Simulation summary

We ran LAK with a full core hole on r2SCAN geometries on an O atom (neighbours Ga at 1.77 Å (which has 4 O), Ga at 1.79 Å (4 O); 2.46 Å from the defect) at an O vacancy (charge 0; the missing O was bonded to 1 In, 2 Ga and 1 Zn; nearest metals Ga at 1.6 Å, In at 2.1 Å, Ga at 2.2 Å, Zn at 2.5 Å and Ga at 2.9 Å) in low-density non-crystalline InGaZnO₄ (mass density 4.75 g/cm³) (spectral broadening 1 eV, measured ZnO peak used as the energy calibration standard) (remark: not checked against measurements; a learned potential made the glass) and found that its peak absorption cross section at the oxygen K edge (1st peak out of 4) is 0.89 Mb, its peak absorption cross section at the oxygen K edge (2nd peak out of 4) is 0.76 Mb, its O K-edge NEXAFS cross section at the 3rd of 4 maxima is 0.42 Mb and its O K-edge absorption cross section at the 4th of 4 peaks is 0.38 Mb.